Computed values

r2SCAN+rVV10 gives a free-standing (110) slab of monoclinic (P21/c) Hf0.5Zr0.5O2 with 8 cation layers (Hf planes alternating with Zr planes, NH3 coverage: 1 per 38 Å² cell on each face) (remark: not checked against measurements; sensitive to the arrangement of H; the k-mesh can miss a band edge) an ionisation energy (face with the higher vacuum level) of 4.82 eV and an ionisation energy (face with the lower vacuum level) of 4.65 eV.

one-shot HSE06 on r2SCAN+rVV10 orbitals and geometries gives a free-standing (-111) slab of monoclinic (P21/c) HfO2 with 6 cation layers (each surface carrying 2 added H2O per 44 Å²) (remark: this method missed its lab check; sensitive to the arrangement of H; the k-mesh can miss a band edge) an ionisation energy (from the bulk band edge, mean of both faces) of 7.24 eV.